Simulation summary

compound; symmetry; case; measured; method; remark; result
monoclinic zirconium oxide; -; Si atom occupying an O lattice site (Si_O) (3-fold site), site fraction 1/16; -; GGA-PBEsol; -; substitution energy 8.9 eV
alpha-TeO2; P41212; -; optical gap 3.75 eV (α); HSE; -; "calculated widest gap near the Fermi level 4.143 eV; calculated gap between filled and empty levels 4.143 eV"
hexagonal Ca₉TeSe₂C₉; P-62m, no. 189; -; -; rSCAN; doubtful; mean electron effective mass 1.24 m_e
monoclinic Cs₂HOCl; P2₁/m, no. 11; -; -; r2SCAN+rVV10; -; mean electron effective mass 0.40 m_e
monoclinic TiZr₂N₂; C2/m, no. 12; neutral Ti antisite on the Zr site (Ti_Zr) (4-fold site), pure-element reservoirs, 30-atom supercell; -; optPBE-vdW; doubtful: it includes the strain energy of another functional's geometry; formation energy 0.2 eV
hexagonal GaSrSi; P-6m2, no. 187; (11-20) surface plane, 16.6 Å thick layer; -; HSE; -; density of states within about 0.2 eV of the Fermi level 0.245 states/eV per atom
monoclinic Ta₂Hf₃S₆Se₄; Cm, no. 8; -; -; r2SCAN+D3(BJ); -; formation energy -1.5 eV/atom
rhombohedral ordered In₀.₆Ga₀.₄As₀.₄Sb₀.₆; R3m, no. 160; N atom occupying an As lattice site (N_As) (next to 4 In), site fraction 1/8; -; HSE; -; substitution energy 2.4 eV